Simulation summary

* hydroxylated w-ZnO(0001) with 5.6 bridging OH nm⁻², reaction BuSH → SBu* + H* (by S-H scission; BuSH = butanethiol), slab cell with a surface area of 1.08 nm²: r2SCAN+rVV10 (remark: other bonds change too; the polar slab has an unscreened field) bond distance of the new H-O bond in the final state 0.99 Å, bond distance of the new S-Zn bond in the final state 2.29 Å
* amorphous SiO2 with 4.1 OH per nm², reaction C3H9Si* + H2 → C3H10Si + H* at a full inhibitor layer of hexamethyldisilazane (bound by SiMe3(NHSiMe3) + H* → SiC3H9* + SiC3H11N; 2.8 per nm²), 1.45 nm² cell: r2SCAN+rVV10 (remark: one patch of a glass that a learned potential made; the slab has a lower form) bond distance of the new H-O bond in the final state 0.96 Å
* non-crystalline Al2O3 with 7.2 surface OH groups per square nanometer, reaction C4H12NSi* + H2O → C4H13NOSi + H* at a full inhibitor layer of bis(dimethylamino)dimethylsilane (bound by SiMe2(NMe2)2 + H* → SiC4H12N* + C2H7N; 1.8 per nm²), slab cell with a surface area of 1.11 nm²: r2SCAN+rVV10 (remark: one patch of a glass that a learned potential made; the slab has a lower form) length of the new H-O bond in the product (shorter of two) 0.96 Å, length of the new H-O bond in the product (longer of two) 0.97 Å
* Cu native-oxide surrogate, Cu2O(100) with 5.6 bridging OH per square nanometer, reaction C4H12NSi* + H2O → C4H13NOSi + H* at a full inhibitor layer of bis(dimethylamino)dimethylsilane (bound by SiMe2(NMe2)2 + H* → SiC4H12N* + C2H7N; 1.4 per nm²), slab cell with a surface area of 1.43 nm²: r2SCAN+rVV10 bond distance of the new H-O bond in the final state 0.97 Å
* non-crystalline Ta2O5 with 4.7 surface OH groups per square nanometer, reaction C3H9Si* + H2O → C3H10OSi + H* at a full inhibitor layer of (dimethylamino)trimethylsilane (bound by SiMe3(NMe2) + H* → SiC3H9* + C2H7N; 3.9 per nm²), slab cell with a surface area of 1.27 nm²: r2SCAN+rVV10 (remark: one patch of a glass that a learned potential made; the slab has a lower form) bond distance of the new H-O bond in the final state 0.96 Å
* non-crystalline HfO2 with 6.7 surface OH groups per square nanometer, reaction BuNH2 → C4H10N* + H* (by N-H scission; BuNH2 = butylamine), slab cell with a surface area of 1.19 nm²: r2SCAN+rVV10 (remark: one patch of a glass that a learned potential made) bond distance of the new H-O bond in the final state 0.97 Å, bond distance of the new N-Hf bond in the final state 2.06 Å